r²SCAN+D3(BJ) gives As2OSeS in P1 (-2.4% biaxial strain in the (010) plane, other dimensions held) an energy difference ΔE with respect to the unstrained lattice of 4.251 meV/atom and an average in-plane normal stress (+ tensile, − compressive) of -1.410 GPa.

DFT-r2SCAN predicts that post-perovskite MgGeO<sub>3</sub> (-2% biaxial strain in the (010) plane) has an energy difference ΔE with respect to the unstrained lattice of 11.81 meV/atom and an average in-plane normal stress (+ tensile, − compressive) of -10.80 GPa.